First-principles data

CuMn2P2N5 (Cmc21, No. 36)
functional: r²SCAN+U
shear elastic modulus: 74 GPa
modulus of elasticity: 195 GPa

YGeAsO6 (P-31c, No. 163)
functional: DD-r²SCANH with spin-orbit coupling
excess of the smallest direct bandgap over the fundamental bandgap at the DD-r2SCANH level: 0.14 eV

Hf-Zr-Cu compound HfZrCu2 (Cm, No. 8)
functional: r2SCAN
average volume per atom: 17.1 A^3/atom

Hf-Ta-Re compound Hf2TaRe3 (P4332, No. 212)
functional: r2SCAN
net magnetic moment μ: 0.00 μB/atom